DFT results

Task: estimate the ωB97M-V/SMD//B3LYP-D4 result for the aqueous cleavage of the Ge-Ge bond of GeH(GeH3)(OH)-GeH3 (a cluster model of germanium) by HF with H3O⁺ (3 further explicit waters, etchant at 1 mol/L, its parts already together, associative path) (remark: this method missed its lab check; ωB97M-V's barriers for Ge and SiGe are far above those from measured etch rates).
Answer: free energy of activation ΔG_act (25 °C, max. rise from reactants or any prior minimum) 139.3 kJ mol⁻¹ and log10 of the per-bond transition state theory rate in s⁻¹ at 25 °C with 1 M preformed etchant complex -11.6

Q: What does PBE0-D3(BJ)/SMD//B3LYP-D4 give for the breaking of the Ga-O bond in a cluster model of Ga₂O₃, GaCl₂(H₂O)-OGa(OH)₂(H₂O), on reaction with HF₂⁻ in the aqueous phase (3 further explicit waters, etchant at 1 mol/L, a path on which the metal first binds the new group) (remark: this method missed its lab check; another path, with a much lower barrier, may be taken instead; the metal has fewer neighbors than in many solids, so may react far more easily than its film; the metal may hold too few waters; ωB97M-V's barriers on metals are below measured ones; forms with a further bridge, which can be much lower, were left out)?
A: The free energy of activation ΔG_act (25 °C, max. rise from reactants or any prior minimum) is 36.1 kJ mol⁻¹ and the lg(k/s⁻¹) per bond from Eyring theory at 25 °C and c(etchant) = 1 mol/L is 6.5.

Q: What does LC-ωPBE-D3(BJ)/SMD//B3LYP-D4 give for the reaction in which the F⁻ anion, accompanied by the NH₄⁺ cation, splits the Si–O bond of Si(OSiH₃)(CH₃)₂–OSiH₃ (a cluster model of a low-dielectric-constant organosilicate) in water (3 further explicit waters, etchant at 1 mol/L, its parts already together, associative path) (remark: this method missed its lab check)?
A: The free energy of activation ΔG_act (25 °C, max. rise from reactants or any prior minimum) is 84.7 kJ mol⁻¹ and the log10 of the per-bond transition state theory rate in s⁻¹ at 25 °C with 1 M preformed etchant complex is -2.1.

Task: estimate the LC-ωPBE-D3(BJ)/SMD//B3LYP-D4 result for the breaking of the Si-O bond in a cluster model of SiGe, SiH(GeH₃)₂-OH, on reaction with HF₂⁻ in the aqueous phase (3 further explicit waters, etchant at 1 mol/L, associative path) (remark: this method missed its lab check).
Answer: free energy of activation ΔG_act (25 °C, max. rise from reactants or any prior minimum) 62.3 kJ mol⁻¹ and lg(k/s⁻¹) per bond from Eyring theory at 25 °C and c(etchant) = 1 mol/L 1.9

Q: What does LC-ωPBE-D3(BJ)/SMD//B3LYP-D4 give for the cleavage of the Hf-N bond by aqueous F⁻ in the HfF₃-NHHf(OH)₃ cluster model of an oxidized Hf nitride surface (3 further explicit waters, etchant at 1 mol/L, a path on which the metal first binds the new group) (remark: this method missed its lab check; the metal has fewer neighbors than in many solids, so may react far more easily than its film; the metal may hold too few waters; ωB97M-V's barriers on metals are below measured ones; forms with a further bridge, which can be much lower, were left out)?
A: The free energy of activation ΔG_act (25 °C, max. rise from reactants or any prior minimum) is 102.2 kJ mol⁻¹ and the lg(k/s⁻¹) per bond from Eyring theory at 25 °C and c(etchant) = 1 mol/L is -5.1.

Q: What does ωB97M-V/C-PCM//B3LYP-D4 give for the aqueous cleavage of the Si-N bond of Si(OPO(OH)2)(OH)2-NHSiH3 (a cluster model of nitride in phosphoric acid) by HF with H3PO4 (3 further explicit waters, etchant at 1 mol/L, its parts already together, an alternative to the lowest path found, associative path) (remark: this method missed its lab check; ωB97M-V's Si-N barriers are far below those from measured etch rates)?
A: The free energy of activation ΔG_act (25 °C, max. rise from reactants or any prior minimum) is 42.8 kJ mol⁻¹.

Q: What does LC-ωPBE-D3(BJ)/SMD//B3LYP-D4 give for Ge(OH)₃-GeH₃ as a germanium cluster model, Ge-Ge bond oxidized by H₂O₂(aq) with HCl(aq) (3 further explicit waters, etchant at 1 mol/L, its parts already together, a second alternative to the lowest path found, multistep oxidation) (remark: this method missed its lab check; rough, as a constrained structure stands in for a saddle; ωB97M-V's barriers for Ge and SiGe are far above those from measured etch rates)?
A: The free energy of activation ΔG_act (25 °C, max. rise from reactants or any prior minimum) is 177.5 kJ mol⁻¹.

Q: What does r2SCAN-D4/SMD//B3LYP-D4 give for H₃O⁺-mediated In–N bond hydrolysis in InF₂(H₂O)–NHIn(OH)₂(H₂O) (InN cluster model) in aqueous solution (3 further explicit waters, etchant at 1 mol/L, hydrolysis) (remark: this method missed its lab check; the metal has fewer neighbors than in many solids, so may react far more easily than its film; the metal may hold too few waters; ωB97M-V's barriers on metals are below measured ones; forms with a further bridge, which can be much lower, were left out)?
A: The free energy of activation ΔG_act (25 °C, max. rise from reactants or any prior minimum) is 72.3 kJ mol⁻¹ and the lg(k/s⁻¹) per bond from Eyring theory at 25 °C and c(etchant) = 1 mol/L is 0.1.

Task: estimate the r2SCAN-D4/SMD//B3LYP-D4 result for the aqueous cleavage of the Si-N bond of Si(OH)2F-NHSiH3 (a cluster model of silicon nitride) by HF2⁻ with NH4⁺ (3 further explicit waters, etchant at 1 mol/L, its parts already together, associative path) (remark: this method missed its lab check; ωB97M-V's Si-N barriers are far below those from measured etch rates).
Answer: free energy of activation ΔG_act (25 °C, max. rise from reactants or any prior minimum) 31.4 kJ mol⁻¹ and log10 of the per-bond transition state theory rate in s⁻¹ at 25 °C with 1 M preformed etchant complex 7.3

Task: estimate the LC-ωPBE-D3(BJ)/SMD//B3LYP-D4 result for Si-O bond breaking by H₃PO₄(aq) plus H₃O⁺(aq) in SiO₂ modeled as a Si(OH)₃-OSi(OH)₃ cluster (3 further explicit waters, etchant at 1 mol/L, its parts already together, associative path) (remark: this method missed its lab check).
Answer: free energy of activation ΔG_act (25 °C, max. rise from reactants or any prior minimum) 68.6 kJ mol⁻¹ and log10 of the per-bond transition state theory rate in s⁻¹ at 25 °C with 1 M preformed etchant complex 0.8

Task: estimate the ωB97M-V/C-PCM//B3LYP-D4 result for the Si–H bond-breaking reaction of Si(SiH₃)₃–H, a cluster model for Si, with F⁻(aq) (6 further explicit waters, etchant at 1 mol/L, an alternative to the lowest path found, direct path with no adduct) (remark: this method missed its lab check).
Answer: free energy of activation ΔG_act (25 °C, max. rise from reactants or any prior minimum) 130.3 kJ mol⁻¹

Task: estimate the LC-ωPBE-D3(BJ)/SMD//B3LYP-D4 result for the aqueous reaction SiF₂NH(SiH₂NH)₃ (ring cluster model of silicon nitride) + H₃O⁺ with acid hydrolysis of the Si–N bond at SiF₂-NH (3 further explicit waters, etchant at 1 mol/L, an alternative to the lowest path found, associative path) (remark: this method missed its lab check; a structure keeps a stray imaginary mode; ωB97M-V's Si-N barriers are far below those from measured etch rates).
Answer: free energy of activation ΔG_act (25 °C, max. rise from reactants or any prior minimum) 55.8 kJ mol⁻¹

Q: What does ωB97M-V/C-PCM//B3LYP-D4 give for the reaction of the F⁻ anion with the silicon nitride model compound Si(OH)₃-NHSiH₃ to break the Si–N bond under aqueous conditions (2 further explicit waters, etchant at 1 mol/L, associative path) (remark: this method missed its lab check; ωB97M-V's Si-N barriers are far below those from measured etch rates)?
A: The free energy of activation ΔG_act (25 °C, max. rise from reactants or any prior minimum) is 57.4 kJ mol⁻¹ and the lg(k/s⁻¹) per bond from Eyring theory at 25 °C and c(etchant) = 1 mol/L is 2.7.

Task: estimate the r2SCAN-D4/SMD//B3LYP-D4 result for the reaction of H₃PO₄ with Ge(OH)₂F–OSiH₃ (model compound for oxidized SiGe) that cleaves the Ge–O linkage in aqueous solution (3 further explicit waters, etchant at 1 mol/L, associative path) (remark: this method missed its lab check).
Answer: free energy of activation ΔG_act (25 °C, max. rise from reactants or any prior minimum) 56.6 kJ mol⁻¹ and lg(k/s⁻¹) per bond from Eyring theory at 25 °C and c(etchant) = 1 mol/L 2.9

Task: estimate the ωB97M-V/C-PCM//B3LYP-D4 result for the aqueous oxidation of the Si-Si bond of SiH(OH)2-SiH3 (a cluster model of silicon) by H2O2 (3 further explicit waters, etchant at 1 mol/L, a second alternative to the lowest path found, multistep oxidation) (remark: this method missed its lab check).
Answer: free energy of activation ΔG_act (25 °C, max. rise from reactants or any prior minimum) 101.7 kJ mol⁻¹

Q: What does r2SCAN-D4/SMD//B3LYP-D4 give for silicon–hydrogen bond cleavage in SiH(OH)₂-H by HF under aqueous conditions (3 further explicit waters, etchant at 1 mol/L, an alternative to the lowest path found, associative path) (remark: this method missed its lab check; a structure keeps a stray imaginary mode)?
A: The free energy of activation ΔG_act (25 °C, max. rise from reactants or any prior minimum) is 52.7 kJ mol⁻¹.